Calculated properties

Task: estimate the B2GP-PLYP-D3(BJ)//ωB97X-D3(BJ) result for the gas-phase ion-pair formation e⁻ + ScH(NHMe)2 → ScH(NHMe)⁻ + NHMe⁺ (rearranged) + e⁻ (remark: not checked against measurements).
Answer: thermodynamic threshold (T = 0 K) 9.46 eV

Task: estimate the CCSD(T)//ωB97X-D3(BJ) result for the gas-phase dissociative electron attachment e⁻ + (SiMeCl2)2 → CH3SiClSiCl2CH3⁻ + Cl (parent molecule: 1,1,2,2-tetrachloro-1,2-dimethyldisilane) (remark: not checked against measurements).
Answer: thermodynamic threshold (T = 0 K) 2.37 eV

Task: estimate the CCSD(T)//ωB97X-D3(BJ) result for the gas-phase dissociative ionization e⁻ + AlMe2Br → AlMeBr⁺ + CH3 + 2 e⁻ (remark: not checked against measurements).
Answer: thermodynamic threshold (T = 0 K) 10.38 eV

Q: What does CCSD(T)//ωB97X-D3(BJ) give for electron-impact dissociative attachment of WHCl gas forming WCl and H⁻ (remark: not checked against measurements)?
A: The thermodynamic threshold (T = 0 K) is 2.24 eV.